Simulation summary

[HSE06 on r2SCAN geometries] amorphous In-Ga-Zn oxide (In:Ga:Zn = 1:1:2), O atom (neighbours Ga at 1.87 Å (which has 4 O), Zn at 1.92 Å (3 O), Zn at 2.03 Å (4 O), In at 2.52 Å (6 O); 3.32 Å from the defect) at an O vacancy (charge +1; the missing O was bonded to 2 In and 2 Zn; nearest metals Zn at 1.7 Å, In at 2.3 Å, In at 2.8 Å, Zn at 3.1 Å and Ga at 3.1 Å) (remark: a learned potential made the glass; it may ionize in a larger cell; this form is never the stable one in HSE06): Ns↑ − Ns↓ in the atom's PAW sphere = 0.012 electrons, p component of the local spin magnetization in the PAW sphere = 0.076 electrons
[HSE] O interstitial in amorphous In-Ga-Zn-O (In:Ga:Zn = 3:2:1), at a site where it rests at charge 0 as a peroxide ion, with O bonded to In at 2.11 Å, In at 2.34 Å, In at 2.56 Å, and O bonded to In at 2.17 Å, In at 2.26 Å, In at 2.31 Å (remark: a learned potential made the glass; not checked against measurements, and a related check on crystals missed; a single hole may be bound too weakly; one site in one model; includes a lasting rearrangement of the glass): effective correlation energy U = -0.69 eV
[r2SCAN+rVV10] Ge(100)-(2×1), with one OH and one H on each dimer, and every OH on the same side of the row, band of the Ge-O stretch of OH bonded to Ge (4 modes per cell), 1.3 nm² cell: harmonic wavenumber of the lowest mode in the band = 639 cm^-1, harmonic wavenumber of the highest mode in the band = 657 cm^-1
[r2SCAN with semicore states] amorphous-phase In2O3, O atom (bonded to 3 In at 2.06 to 2.13 Å), defect-free quenched configuration #4 (remark: such values missed their lab check; a learned potential made the glass): ¹⁷O quadrupolar coupling constant C_Q = 5.29 MHz
[r²SCAN] amorphous oxide with a metal composition of In:Ga:Zn = 1:3:2, Zn atom (bonded to 4 O; 3.82 Å from the defect) at interstitial H (charge -1; as a hydroxyl; nearest metals Ga at 2.4 Å, Ga at 2.5 Å, Zn at 2.6 Å, Zn at 2.7 Å and In at 2.8 Å) (remark: such values missed their lab check; a learned potential made the glass; metals trap two of the electrons, and in HSE06 such forms are almost never as stable as charge +1): ⁶⁷Zn quadrupole coupling constant (C_Q) = 26.8 MHz, asymmetry ηQ of the quadrupole coupling tensor = 0.14
[harmonic transition-state theory on r2SCAN+rVV10//rev-vdW-DF2] elementary step Ti(CH3)Cl* → Ti(CH3)* + Cl* at the N/Ti-terminated (100) surface of TiN (remark: the same calculation in rev-vdW-DF2 missed its lab check on barriers): 200 °C forward rate constant, log10(k/s⁻¹) = -4.7, 300 °C forward rate constant, log10(k/s⁻¹) = -1.6, 400 °C forward rate constant, log10(k/s⁻¹) = 0.5, log₁₀(k_−1/s⁻¹), reverse step, per site with θ = 1 for each reacting adsorbate, T = 300 °C = 11.2
[GGA-PBEsol] TiO2:B (rutile, 2 B_Ti + 1 V_O in 16 f.u.), most stable configuration found, fully relaxed cell, P1 symmetry, parent rutile axes a ≤ b, monodomain response at 0 K and fixed strain (remark: the same calculation in r2SCAN+rVV10 missed its lab check; the cell is polar, so this may be a frozen ferroelectric's response; undoped rutile TiO2 comes out much too soft): minimum eigenvalue of the total (electronic + ionic) dielectric tensor = 73.0, intermediate principal static dielectric constant = 101, max. principal static k-value = 102
[HSE] B1 magnesium oxide, N atom occupying an O lattice site, charge +1, spin 1, about D3d symmetry, nucleus: Mg with 5 O at 2.01 to 2.10 Å and 1 N at 2.22 Å, 2.22 Å from the atom with the most spin, mean of 6 alike (remark: the isotropic part lacks core polarization): isotropic hyperfine constant a(²⁵Mg) = 1.81 MHz, b(²⁵Mg) = (A∥ − a)/2 = -0.57 MHz
[r²SCAN] nickel monosilicide (NiSi) (Pnma), Ge_i diffusion, short axis b, intermediate axis a, long axis c: net Bader charge of the Ge atom in the transition state = -0.40 e, Ge magnetic moment at the saddle point = 0.0 μ_B, saddle-point relaxation volume = 21.6 Å^3, shortest Ge-Si interatomic distance at the saddle point = 2.30 Å, shortest Ge-Ni interatomic distance at the saddle point = 2.34 Å
[HSE06 on r2SCAN geometries] amorphous oxide with a metal composition of In:Ga:Zn = 5:1:3, Zn atom (bonded to 4 O; 3.89 Å from the defect) at an O vacancy (charge 0; the missing O was bonded to 2 In, 1 Ga and 1 Zn; nearest metals In at 1.6 Å, In at 2.0 Å, Zn at 2.5 Å, Ga at 2.8 Å and Zn at 3.6 Å) (remark: such values missed their lab check; a learned potential made the glass): ⁶⁷Zn quadrupole coupling constant (C_Q) = 16.6 MHz
[r2SCAN+rVV10] hydroxylated monoclinic HfO2(-111), with 2.3 terminal OH and 2.3 bridging OH per nm², C atom (bonded to H and 2 C; one of 3 alike) of intact adsorbed pyridine, coverage 0.76 per nm²: C–H bond length = 1.08 Å, shortest C-C bond distance = 1.38 Å, length of the longest carbon–carbon bond = 1.39 Å, height z (z = 0 at the top heavy atom of the adsorbate-free surface) = 2.7 Å
[rev-vdW-DF2//r2SCAN+rVV10] AlN(0001) with 0.75 ML NH2 + 0.25 ML NH3 on the surface Al atoms, reaction N-H* + HfCpCl3 → N-Hf(C5H5)Cl2* + HCl (HfCpCl3 = trichloro(cyclopentadienyl)hafnium), 1.00 nm² supercell (remark: not checked against measurements; the polar slab has an unscreened field): reaction energy between isolated reactants and isolated products = 0.30 eV
[LAK on r2SCAN geometries] amorphous InGaZnO4 cooled from the melt at 270 K/ps, O atom (bonded to 1 Ga and 3 Zn; 3.88 Å from the defect) at an O vacancy holding one H (charge +1; as H on metal; the missing O was bonded to 1 In, 1 Ga and 2 Zn; nearest metals Ga at 1.9 Å, Zn at 2.0 Å, In at 2.1 Å, Zn at 2.6 Å and Ga at 3.5 Å) (remark: such values missed their lab check; a learned potential made the glass; the sign means little, as η is near 1): ¹⁷O quadrupolar coupling constant C_Q = 2.68 MHz
[a mean-field microkinetic model on optB88-vdW//rev-vdW-DF2 (worse than guessing on published processes)] WSi2 film grown by thermal ALD from sequential WCl5 and Si2H6 exposures, in that order, on Si-terminated tetragonal-phase WSi2(112), doses: 10 Pa for 2 s then 100 Pa for 10 s, with 5 s purges (remark: this model missed its lab check; some by-products' volatility is assumed; saturation is unsure, as dense layers rebuild the surface; a dose's limit may be the assumed depth at some temperatures): ALD window lower temperature limit, 50–400 °C scan = 250 °C, highest temperature of the ALD window, scanned from 50 to 400 °C = 400 °C
[rev-vdW-DF2] clean tungsten (110) surface, ordered monolayer of the phosphonic acid C8H19O3P (R-PO(OH)2 → RPO3* + H2, R = octyl), 4.04 molecules/nm², 2 per cell (remark: this kind of calculation missed its lab check; such changes were mostly too negative): WF shift vs. uncoated substrate = -1.68 eV
[r2SCAN molecular dynamics] initially clean Si(100)-p(2×2) (asymmetric dimers) with 3.4 H/nm² added, recoil ejection of SiH from the surface, 1.18 nm² cell, 0 K, one simulation of a 9.649 eV kick along the outward normal to the whole SiH unit, which is anchored by 3 Si-Si bonds and whose Si sits 1.39 Å below the top atom: kinetic energy of the SiH centre-of-mass motion normal to the surface after 6.85 fs = 8.58 eV, kinetic energy of the SiH centre-of-mass motion normal to the surface after 14.2 fs = 6.36 eV, kinetic energy of the SiH centre-of-mass motion normal to the surface after 22.88 fs = 4.14 eV, kinetic energy of the SiH centre-of-mass motion normal to the surface after 32.7 fs = 2.92 eV, kinetic energy of the SiH centre-of-mass motion normal to the surface after 44.52 fs = 2.17 eV, kinetic energy of the SiH centre-of-mass motion normal to the surface after 59.79 fs = 1.49 eV
[ωB97M(2) with measured sublimation enthalpies and rev-vdW-DF2's formation energy of the solid] reaction IrH(PF3)4(g) + 5 AlH3(N(CH3)3)(g) → IrAl(s) + 4 AlF3(g) + 5 N(CH3)3(g) + 2 H2(g) + 4 PH3(g) (remark: the same calculation in ωB97M-V missed its lab check): enthalpy of reaction at 298 K = -7.56 eV
[PBE0-D3(BJ)//ωB97X-D3(BJ)] the gas-phase ligand exchange MoI4 + AlCl3 → MoClI3 + AlCl2I (remark: not checked against measurements): ΔH_rxn at 298 K = 19.0 kJ/mol
[PBE0-D3(BJ) on r2SCAN+rVV10 geometries] SiO2 (amorphous, low density), reaction Si-O + H2O → Si-OH + H-O of one molecule with one Si-O bond, one site chosen for a low-lying TS, d(Si–O) = 1.63 Å, ∠Si–O–Si = 125°, 4 O on the attacked Si, 2 Si on the leaving O (remark: the same calculation in r2SCAN+rVV10 missed its lab check on reaction energies; the glass is a bond-switching model): energy of the product minus that of the free molecule plus the empty glass = -0.22 eV
[r2SCAN ΔSCF on r2SCAN+rVV10 geometries] bare Rh(111) surface, Al atom (bonded to C and Cl, and to 3 Rh of the surface) of intact adsorbed AlMe2Cl, areal coverage of 1.01 per square nanometer (remark: not checked against measurements; partly dissociated, with a bond stretched by over 18%; at best metastable, as a reacted form is lower): shift in Al 2p3/2 binding energy from that of Al bonded to 2 C and Cl in gas-phase dimethylaluminum chloride (DMAC), after adding the surface's pre-adsorption work function = -2.49 eV, initial-state part of the Al 2p3/2 shift (relative to Al bonded to 2 C and Cl in gaseous AlMe2Cl, after adding the adsorbate-free surface's work function) = 0.51 eV, final-state (screening) part of the Al 2p3/2 shift (relative to Al bonded to 2 C and Cl in gaseous AlMe2Cl, after adding the adsorbate-free surface's work function) = -3.00 eV
[r2SCAN ΔSCF on r2SCAN+rVV10 geometries] Ru(0001)-p(2×2)-O (θ = 1/4, hcp sites), surface Ru atom (bonded to 9 Ru, and to Cl of the adsorbate; 1.2 Å below the adsorbate-free surface's top heavy atom) beside intact adsorbed SiMe3Cl, areal coverage of 0.99 per square nanometer (remark: its lab check passed, but had no case like this; at best metastable, as a reacted form is lower): Fermi-referenced Ru 3d5/2 XPS binding energy calibrated to a single measured peak = 279.60 eV, binding energy offset of the ruthenium 3d5/2 photoemission peak from the substrate's own peak = -0.39 eV, Ru 3d5/2 initial-state shift vs. the substrate line = -0.36 eV, core-hole screening contribution to the Ru 3d5/2 BE shift relative to the substrate signal = -0.03 eV
[r2SCAN + Boltzmann transport] fluorite-type cobalt disilicide (remark: this method missed its lab check): EMFP at 295 K (ρλ product / phonon-limited resistivity) = 10.7 nm, current-weighted electron MFP at 295 K = 11.3 nm
[r2SCAN+rVV10 + harmonic transition-state theory on rescaled r2SCAN geometries and vibrations] nickel monoaluminide (NiAl) (Pm-3m), P_i diffusion, P_P2 = 1 bar, hypothetical dilute solution with compound formation suppressed (remark: not checked against measurements): base-10 logarithm of the permeability in atoms per meter per second at 100 °C = -28.2, base-10 logarithm of the permeability in atoms per meter per second at 400 °C = -7.7, base-10 logarithm of the permeability in atoms per meter per second at 800 °C = 1.7
[HSE06 on r2SCAN geometries] gallium arsenide (GaAs) (F-43m), ordered alloy with Be substituting for 1 of 8 Ga atoms, charge-neutral Ga7BeAs8 cell with F-43m symmetry, under [111] uniaxial tensile stress, remaining stresses zero (remark: on a coarse k-mesh that may miss the band edges): energy gap Eg at the strain where the r2SCAN stress is largest (top of the filled states to bottom of the empty states, vanishing if the solute adds free electrons or holes) = 0.00 eV
[r²SCAN] Si-doped GaAs (F-43m, 6.25% of Ga sites substituted, 1.4×10²¹ cm⁻³), neutral dopants on a regular lattice, r2SCAN cell of the dopant-free crystal (remark: the same calculation in HSE06 missed its lab check): spin-orbit-induced relative change in m*_opt of the undoped host at equivalent rigid-band electron doping = 0.0 %
[r2SCAN with HSE06 band edges] wurtzite beryllium oxide, Ta atom occupying a Be lattice site (remark: not converged with the cell's size; spin-orbit coupling matters here, and is left out; less sure for a partly filled d or f shell; an unsure finite-size correction; the host's gap may be too narrow): E(-1/-3) - E_VBM = 8.12 eV, E_CBM - E(-1/-3) = 1.45 eV
[DD-RSH-CAM] MgAl2O4 spinel (Fd-3m), As on Al's site: highest thermodynamically stable charge state = 2 e, lowest stable defect charge state = -4 e
[ωB97M-V//ωB97X-D3(BJ)] gas-phase dissociative ionization e⁻ + SbH2(OiPr) → SbH(OiPr) + H⁺ + 2 e⁻ (remark: not checked against measurements): minimum energy thermochemically required for the reaction at 0 K = 16.15 eV
[harmonic transition-state theory on optB88-vdW//rev-vdW-DF2] the reaction CHC(O)O* + O* → CC(O)O* + OH* on Mo(110) (remark: the same calculation in rev-vdW-DF2 missed its lab check on barriers): log10 k_fwd (s⁻¹ per site, unit coverages) at 200 °C = -2.4, log10 k_fwd (s⁻¹ per site, unit coverages) at 300 °C = 0.2, log10 k_fwd (s⁻¹ per site, unit coverages) at 400 °C = 2.0, log₁₀(k_−1/s⁻¹), reverse step, per site with θ = 1 for each reacting adsorbate, T = 300 °C = 8.8
[r²SCAN] Σ13 (510)[001] symmetric tilt grain boundary in θ-CuAl2 (remark: may include another fault beside the boundary; a lower structure may exist): smallest distance between two Al atoms = 2.63 Å, smallest distance between an aluminum atom and any copper atom = 2.35 Å, smallest distance between two Cu atoms = 2.38 Å
[optB88-vdW//rev-vdW-DF2] atomic F adsorbate/tetragonal MoSi2(112) (Si-terminated) (remark: the same calculation in rev-vdW-DF2 missed its lab check): adsorption energy (negative values indicate binding) = -5.60 eV, reaction energy of formation from gaseous HF and gaseous H2 = -1.80 eV
[r2SCAN on r2SCAN+rVV10 geometries] pristine (-111) facet of m-ZrO2, Si atom (bonded to N and 3 C; one of 2 alike) of intact adsorbed SiMe3(NHSiMe3), areal coverage of 0.75 per square nanometer (remark: at best metastable, as a reacted form is lower): atoms-in-molecules (AIM) charge on Si in the ground state = 2.85 e, Q_Bader of Si (final state, incl. core-hole charge) = 2.08 e, increase in the adsorbate's Bader electron population with the core hole (an overestimate of the charge transfer) = 0.12, difference between the highest and lowest initial-state Si 2p3/2 shifts of like atoms = 0.20 eV